DFT results

crystal, system, method, remark, result
gas-phase reaction Si3H8 + HF → SiH(SiH3)2F + H2, -, ωB97M(2)//PBE0-D3(BJ), not checked against measurements; the barrier from the reactants' complex may be much higher, "activation enthalpy at 298 K (one step, from separated reactants) 135.8 kJ/mol"
the gas-phase silylation WO2Cl2 + SiH4 → WO2(SiH3)Cl + HCl, -, ωB97M-V//ωB97X-D3(BJ), not checked against measurements, "activation enthalpy at 298 K (from separated reactants, singlet path) 172.3 kJ/mol"
gas-phase reaction WH6 + H2O → WH5(OH) + H2, -, PBE0-D3(BJ), not checked against measurements; the reactants first form a complex; the barrier from the reactants' complex may be much higher, "activation enthalpy at 298 K (one step, from separated reactants) -31.7 kJ/mol; activation entropy at 298 K and 1 bar (one step, from separated reactants) -134 J/(mol K)"
abstraction reaction WF6 + SiCl3 → WF5 + SiCl3F in the gas phase, -, r2SCAN-D4//ωB97X-D3(BJ), the same calculation in ωB97M-V missed its lab check on activation energies; strong spin-orbit coupling is left out, "activation enthalpy at 298 K (from separated reactants, doublet path) -1.8 kJ/mol"
gas-phase reaction AlH2(CH2CHCH2) → AlH + CH3CHCH2, -, PBE0-D3(BJ), the same calculation in ωB97M-V missed its lab check on main-group barriers; the saddle lies below the separated products, activation enthalpy at 298 K (one step) 111.6 kJ/mol; activation entropy at 298 K and 1 bar (one step) -8 J/(mol K)
gas-phase reaction Zr(OEt)4 + HF → ZrF(OEt)3 + EtOH, -, r2SCAN-D4//PBE0-D3(BJ), not checked against measurements; the saddle lies below the separated products; the reactants first form a complex; the barrier from the reactants' complex may be much higher, "activation enthalpy at 298 K (one step, from separated reactants) -53.4 kJ/mol"
the gas-phase reaction CH2CHCHCH2 → CH2CCCH2 + H2, -, CCSD(T)//PBE0-D3(BJ), the same calculation in ωB97M-V missed its lab check on main-group barriers, activation enthalpy at 298 K (one step) 482.8 kJ/mol
gas-phase reaction Ta(vinyl)F4 → TaHF4 + C2H2, -, CCSD(T)//PBE0-D3(BJ), not checked against measurements, activation enthalpy at 298 K (one step) 199.7 kJ/mol
gas-phase reaction Si(CH3)3(N(CH3)2) + Si(OOH)(OSiH3)3 → Si(CH3)3(OOSi(OSiH3)3) + HN(CH3)2, second reactant: a molecular model of a hydroperoxide; surface modeled: silica, r2SCAN-D4//ωB97X-D3(BJ), "not checked against measurements; part of the path wasn't followed, so the barrier may be higher", "activation enthalpy at 298 K (from separated reactants, singlet path) -7.8 kJ/mol"
gas-phase reaction Ti(OMe)4 + HF → TiF(OMe)3 + MeOH, -, ωB97M-V//PBE0-D3(BJ), not checked against measurements; the reactants first form a complex; the barrier from the reactants' complex may be much higher, "activation enthalpy at 298 K (one step, from separated reactants) -29.4 kJ/mol; Gibbs energy of activation at 298 K and 1 bar (one step, from separated reactants) 18 kJ/mol; Gibbs energy of activation at 500 K and 1 bar (one step, from separated reactants) 48 kJ/mol; Gibbs energy of activation at 700 K and 1 bar (one step, from separated reactants) 77 kJ/mol"
gas-phase reaction TeI2 + NH3 → TeI(NH2) + HI, -, ωB97M-V, not checked against measurements; the saddle lies below the separated products; the barrier from the reactants' complex may be much higher, "activation enthalpy at 298 K (one step, from separated reactants) 72.4 kJ/mol; Gibbs energy of activation at 298 K and 1 bar (one step, from separated reactants) 117 kJ/mol; Gibbs energy of activation at 500 K and 1 bar (one step, from separated reactants) 149 kJ/mol; Gibbs energy of activation at 700 K and 1 bar (one step, from separated reactants) 181 kJ/mol; activation entropy at 298 K and 1 bar (one step, from separated reactants) -150 J/(mol K)"
gas-phase reaction MoOF4 + H2 → Mo(O)HF3 + HF, -, ωB97M(2)//PBE0-D3(BJ), not checked against measurements, "activation enthalpy at 298 K (one step, from separated reactants) 165.0 kJ/mol"